Computed values

We ran r²SCAN on the (111) surface of ZnAl3 [Pm-3m] and found that its surface energy per unit area is 0.83 J m⁻². We ran HSEsol on AgIn8Al7O24 [P-6m2] and found that its V/N is 10.8 Å³ per atom. When PdPtGaAl(102) [P2_1, #4] is calculated with r²SCAN, the workfunction is 4.81 eV. We ran r²SCAN on Fe2Pd7 [C2/m] and found that its elastic shear modulus is 59 GPa and its Young's modulus is 159 GPa. We ran r²SCAN on the neutral V_O defect in Mn2SiO5 [Pnnm, #58] (O-rich) and found that its E_f is 3.61 eV. We ran r²SCAN on Sc4Rh3Sn [Amm2] and found that its D_calc is 6.81 g/cm³, its energy above the convex hull of competing phases is 141 meV atom⁻¹, its cohesive energy (E_coh) is 5.31 eV atom⁻¹ and its electronic density of states at the Fermi level N(E_F) is 0.41 per eV per atom. We ran HSE06 on LiZn2InO4 [I4/mmm, #139] and found that its calculated band-gap energy is 2.83 eV. When ZrIrAl [Pnma, #62] is calculated with HSE06, the D_calc is 9.98 g/cm³ and the energy above the convex hull of competing phases is -11 meV atom⁻¹.